{"compound": "YHg3", "space_group": "P63/mmc", "system": "r2SCAN structure", "method": "HSE06 + Boltzmann transport with a constant mean free path", "remark": "not checked against measurements", "orbital MR (B ⊥ I, Bλ = 100 T nm, three-axis average) [%]": 2.2, "orbital MR (B ⊥ I, Bλ = 1000 T nm, three-axis average) [%]": 61, "ordinary (orbital) longitudinal magnetoresistance averaged over three axes at a field–mean-free-path product of 100 T nm [%]": 0.96, "ordinary (orbital) longitudinal magnetoresistance averaged over three axes at a field–mean-free-path product of 1000 T nm [%]": 19}
{"compound": "gaseous SbCl2", "system": "name: antimony dichloride", "method": "ωB97X-D3(BJ)", "zero point energy (ZPE) [eV]": 0.056}
{"compound": "N on Se's site in free-standing monolayer 1T-SnSe2", "method": "r²SCAN+rVV10 + spin-orbit coupling", "remark": "such values missed their lab check", "acceptor level (0/-) above E_v [eV]": 0.72, "acceptor level (0/-) below E_c [eV]": 0.35, "absolute (0/-1) transition level (vacuum level = 0) [eV]": -5.57}
{"compound": "Y:Hf0.5Zr0.5O2, monoclinic P21/c, with Y on 6.25% of cation sites, compensating V_O on 1.56% and uncompensated V_O on 3.12% of O sites", "system": "stress-free, Hf15Zr15Y2O61 SQS supercell, one configuration", "method": "HSE06", "remark": "not checked against measurements; only r2SCAN+rVV10 found the lowest electronic state", "pseudocubic lattice parameter, shortest axis [Å]": 5.163, "intermediate edge length of the pseudocubic cell [Å]": 5.191, "longest edge of the pseudocubic cell [Å]": 5.325}
{"compound": "*CHCHCHCHCHCHO → *CHCHCHCHCHCO + *H over Rh(111)", "method": "harmonic transition-state theory on RPBE//rev-vdW-DF2", "decadic logarithm of the forward rate coefficient in s⁻¹ at 200 °C": 10.2, "decadic logarithm of the forward rate coefficient in s⁻¹ at 300 °C": 10.8, "decadic logarithm of the forward rate coefficient in s⁻¹ at 400 °C": 11.2, "log10 of the reverse rate coefficient in s⁻¹ per surface site at 300 °C, for unit coverages of the reacting species": 6.5}
{"compound": "Fe single atom on free-standing graphene with a V_C defect whose 3 nearest-neighbour atoms are substituted by N", "system": "at the relaxed adatom position", "method": "r²SCAN+rVV10", "remark": "this method missed its lab check", "normal distance to the central plane of the 2D layer [Å]": 1.18}
{"compound": "m-HfO2", "system": "nitrogen-hydrogen pair (N_O–H_i), O site, CN = 3 (Hf), d_avg = 2.08 Å, M = 0 μB (q = +2), 1 μB (q = +1)", "method": "DD-r²SCAN", "remark": "a lower electronic state was found; one charge is never the lowest (negative U); one vibration describes it poorly; such values missed their lab check", "Huang–Rhys factor S for relaxation in charge state +2 from the geometry of charge state +1": 39, "ħΩ (charge +2, +2/+1 configuration coordinate) [meV]": 78, "Huang–Rhys factor S for relaxation in charge state +1 from the geometry of charge state +2": 110, "ħΩ (charge +1, +2/+1 configuration coordinate) [meV]": 33}
{"compound": "wz-GaN with a cation-site Y concentration of 16.7%", "system": "(0001) epitaxial film, +2% biaxial strain, alloy modeled by one Ga40Y8N48 SQS", "method": "r2SCAN", "remark": "not checked against measurements", "low-frequency dielectric constant for E ⊥ c, clamped cell": 11.32, "static dielectric tensor component ε_33 at fixed strain": 13.42}
{"compound": "Ga3≡N• dangling bond near the SiO2/polar GaN interfaces", "system": "1.0 Å into the GaN from interface 2, the N face, (000-1), of GaN against SiO2, total charge 0, reaction: among the atoms of N-H + H′2, a step that breaks H-H and forms N-H and Si-H", "method": "HISS", "remark": "one path at one site in one model; a more direct path may be much lower; not checked against measurements", "E_a (forward) [eV]": 0.90, "E_a,rev [eV]": 0.94}
{"compound": "amorphous InGaZnO4 quenched at 3 K/ps", "system": "Zn atom (bonded to 4 O and 1 H; to 5 O without the defect; 1.76 Å from the defect) at interstitial H (charge -1; as H on metal; nearest metals Zn at 1.6 Å, Zn at 1.8 Å, Ga at 2.8 Å, Ga at 3.0 Å and In at 3.1 Å)", "method": "r2SCAN", "remark": "not checked against measurements; a learned potential made the glass; usually not the lowest form at this charge; without the cell's charged background, about 0.2 eV higher per unit of positive charge; with the core hole its sign may differ", "ΔE_B(Zn 1s, initial state) with respect to the pristine-film Zn average [eV]": 0.22, "Zn 1s binding energy shift without final-state effects, relative to the same atom in the absence of the defect [eV]": 0.04}
{"compound": "TaN", "space_group": "P-6m2", "system": "Cu migration by the vacancy mechanism, on N's site, paired with a vacancy of N, rich limits set by the pure elements or spontaneous vacancies, ignoring other compounds", "method": "RPBE on r²SCAN geometries", "remark": "the same calculation in r2SCAN missed its lab check; may not be converged with the cell's size; diffusion in real samples may be far faster", "diffusion activation energy at the equilibrium vacancy concentration under Ta-rich conditions [eV]": 4.41, "diffusion activation energy at the equilibrium vacancy concentration under N-rich conditions [eV]": 6.30}
{"compound": "Σ11 (113)[1-10] symmetric tilt grain boundary in CsCl-type RhAl", "method": "r2SCAN", "largest cavity radius, center to nearest nucleus [Å]": 2.13}
{"compound": "(101) surface of α-cristobalite SiO2 with 4.9 Q³ silanols/nm²", "system": "band of the rock of CH3 bonded to N (mixed with the antisymmetric deformation of CH3 bonded to N; the highest in wavenumber of 3 such; one mode per cell) at the reacting site after the step O-H* + Mo(NtBu)2(NMe2)2 → O-Mo(NtBu)2(NMe2)* + HNMe2, cell area 1.6 nm²", "method": "rev-vdW-DF2", "remark": "not checked against measurements; the product may have lower forms", "infrared intensity I_⊥ (per cell, field perpendicular to the surface plane) [km/mol]": 8.3}
{"compound": "bare W(110)", "system": "reaction Zr(NMe2)4 → C8H23N4Zr* + H* (by C-H scission; Zr(NMe2)4 = tetrakis(dimethylamido)zirconium) at a full inhibitor layer of bis(dimethylamino)dimethylsilane (bound by SiMe2(NMe2)2 → SiC4H12N* + C2H6N*; 1.3 per nm²), less one molecule per cell,, 1.48 nm² cell, gas at 10 Pa", "method": "transition-state theory on r²SCAN+rVV10", "remark": "not checked against measurements; its electronic state is in doubt; with estimated vibrations", "log₁₀ of the net reaction rate per surface site (s⁻¹) at 150 °C, side reactions ignored": 4.2, "log₁₀ of the net reaction rate per surface site (s⁻¹) at 250 °C, side reactions ignored": 4.1, "log₁₀ of the net reaction rate per surface site (s⁻¹) at 350 °C, side reactions ignored": 4.1}
{"compound": "one Mn atom on free-standing monolayer 1T-ZrS2 with one S vacancy in the upper face", "system": "at the transition state for passing through", "method": "r²SCAN+rVV10", "z − z_mid, with z_mid the mid-plane of the sheet [Å]": 0.99, "Bader effective charge of Mn, positive for electron loss [e]": 0.76, "d_min(Mn–S) [Å]": 2.33, "d_min(Mn–Zr) [Å]": 2.80, "energy penalty for distorting the sheet [eV]": 2.18}
{"compound": "the reaction SiH2Cl2* → SiHCl2* + H* on Si-terminated HfSi(210) (axes b < c < a)", "method": "harmonic transition-state theory on rev-vdW-DF2", "remark": "this method missed its lab check on barriers; it probably has a faster way to split", "decadic logarithm of the forward rate coefficient in s⁻¹ at 200 °C": 11.5, "decadic logarithm of the forward rate coefficient in s⁻¹ at 300 °C": 11.8, "decadic logarithm of the forward rate coefficient in s⁻¹ at 400 °C": 12.0, "log10 of the reverse rate coefficient in s⁻¹ per surface site at 300 °C, for unit coverages of the reacting species": 9.8, "log10 of the reactive sticking coefficient at 300 °C": 0.0}
{"compound": "amorphous In-Ga oxide (In:Ga = 1:5)", "system": "O atom (neighbours Ga at 2.00 Å (which has 3 O), Ga at 2.04 Å (5 O), Ga at 2.05 Å (4 O), In at 2.21 Å (5 O); 2.58 Å from the defect) at an O vacancy holding one H (charge +1; as H on metal; the missing O was bonded to 3 Ga; nearest metals Ga at 2.0 Å, Ga at 2.2 Å, Ga at 2.7 Å, Ga at 3.0 Å and Ga at 3.3 Å)", "method": "r²SCAN ΔSCF", "remark": "not checked against measurements; a learned potential made the glass; includes a lasting rearrangement of the glass; without the cell's charged background, about 0.2 eV higher per unit of positive charge", "O 1s binding energy relative to the average for oxygen in the defect-free film [eV]": 0.51}
{"compound": "CHNC(CH3)NC(a) → CH3CNCH(a) + CN(a) on the iridium (111) surface", "method": "r²SCAN+rVV10//rev-vdW-DF2", "remark": "not checked against measurements", "reaction energy at infinite separation of the adsorbed species [eV]": 1.09}
{"compound": "As2Se3", "space_group": "No. 12", "system": "chromium interstitial", "method": "r²SCAN+rVV10", "minimum Cr–Se interatomic distance in charge state +3 [Å]": 2.54, "minimum Cr–Se interatomic distance in charge state +2 [Å]": 2.57, "minimum Cr–As interatomic distance in charge state -1 [Å]": 2.44}
{"compound": "R-type MoS2 homobilayer with AbA BcB stacking", "system": "-4% equibiaxial strain, bottom-up stacking notation, uppercase anions", "method": "r²SCAN+rVV10", "remark": "not checked against measurements", "electron transfer from the bottom layer to the top layer [×10¹² cm⁻²]": 1.24}
{"compound": "tetragonal PbTiO3", "space_group": "No. 99", "system": "substitutional zirconium impurity at the lead site", "method": "HSE06", "remark": "a further charge may be stable", "highest stable charge q [e]": 2, "minimum stable charge state [e]": 0.00}
{"compound": "an SnS-type monolayer of SnS", "system": "at +4% biaxial strain, relaxed from a polar start", "method": "r²SCAN+rVV10", "remark": "not checked against measurements", "calculated VBM–CBM gap [eV]": 2.04}
{"compound": "CoSi2", "space_group": "Fm-3m", "system": "fluorite-type structure, under a constant hydrostatic pressure of 8 GPa, in tension along [100], other stresses relaxed, stress and strain counted from the hydrostatic state", "method": "r2SCAN", "remark": "run without spin, though a magnetic state lies lower at the highest stress; past the first instability in r2SCAN", "lateral strain normal to both the tensile axis and [010] at 15% elongation [%]": -5.0, "lateral strain normal to both the tensile axis and [010] at 17.5% elongation [%]": -5.6, "lateral strain normal to both the tensile axis and [010] at 20% elongation [%]": -6.2, "lateral strain normal to both the tensile axis and [010] at 22.5% elongation [%]": -6.8, "lateral strain normal to both the tensile axis and [010] at 25% elongation [%]": -7.2, "lateral strain normal to both the tensile axis and [010] at 27.5% elongation [%]": -7.6}
{"compound": "wz-Al0.67Sc0.33N with a cation-site Y concentration of 16.7%", "system": "(0001) epitaxial film, -2% biaxial strain, alloy modeled by one Al24Sc16Y8N48 SQS", "method": "PBEsol", "remark": "not checked against measurements", "√(C_33^D/ρ) [km/s]": 7.64}